α-cristobalite SiO2(101) with 4.9 single silanols per nm², band of the O-H stretch of weakly hydrogen-bonded OH bonded to Si (the higher in wavenumber of 2 such; 2 modes per cell) at the reacting site before the step O-SiMe3* + Si2Cl6 → O-Si(SiCl3)Cl2* + SiMe3Cl (earlier: SiMe3(NMe2) binds at O-H and loses NMe2 as HNMe2; SiCl3 = trichlorosilyl), 1.6 nm² cell / GGA-PBEsol (remark: not checked against measurements) / IR intensity per cell with the field normal to the surface: 0.4 km/mol
otherwise H-passivated (110) surface of Si, band of the bend of SiH bonded to three Si (4 modes per cell) beside the reacting site before the step PH3(g) → PH2* + H* (at two bonded surface atoms (bare Si and bare Si)), A_cell = 1.3 nm² / GGA-PBEsol (remark: not checked against measurements; rough, from few k-points) / in-plane IR intensity per cell (x + y): 1100 km/mol
β-Si₃N₄(0001) (NH₂: 6.0 nm⁻², NH: 6.0 nm⁻²), band of the N-H stretch of weakly hydrogen-bonded NH2 bonded to Hf and Si (the higher in wavenumber of 2 such; one mode per cell) at the reacting site after the step N-H* + HfBr4 → N-HfBr3* + HBr, A_cell = 1.5 nm² / r2SCAN+rVV10 (remark: not checked against measurements; the product may have lower forms) / IR intensity per cell with the field normal to the surface: 5.8 km/mol